DFT results

With RPBE on rescaled rev-vdW-DF2 geometries, we obtain for Rh in place of one Co atom 0.9 Å below the Co/Si-terminated CoSi(100) surface (remark: the same calculation in rev-vdW-DF2 missed its lab check on pure metals) an E_segr from a like site at 4.3 Å depth to this site (negative if exothermic) of -0.40 eV.